PbCd3Zn2Se6 (Cm, no. 8) | WC (remark: doubtful: it includes the strain energy of another functional's geometry) | ΔHf -0.5 eV per atom